Simulation summary

Si dangling bond plus S, back-bonded to two Si and one O, near the interface of a HfO2/SiO2 stack on Si(001), 0.6 Å into the silicon from its upper (001) interface with SiO2 (interface 1) by HISS (remark: one site in one model; the site was built around H, so may be tight; a lower structure may be missing; the passivant also bonds to other atoms; its rebonding leaves an atom further out short of a bond; not checked against measurements) → passivation reaction energy (negative if exothermic) exchanging atoms with orthorhombic S8 (Fermi level at mid-gap of Si) -0.76 eV, passivation energy E_pass (H2S in, H2 out, negative = exothermic) at midgap Fermi level of Si -0.26 eV
near-interface V_O–S complex for SiO2 on polar-face 4H-SiC, depth 0.7 Å in a-SiO2 from interface 2, on C-face 4H-SiC (000-1) by r2SCAN meta-GGA (remark: one site in one model; not checked against measurements) → passivation reaction energy (negative if exothermic) exchanging atoms with orthorhombic S8 (Fermi level at mid-gap of 4H-SiC) -0.65 eV, passivation reaction energy (negative if exothermic) from H2S, releasing H2 (Fermi level at mid-gap of 4H-SiC) -0.37 eV